First-principles data

Co substituting for Au in A15 Ta3Au [Pm-3n] (1 in 8) was studied in HSE12s, where its electronic density of states near the Fermi level (within about 0.4 eV) equals 0.891 states/eV per atom.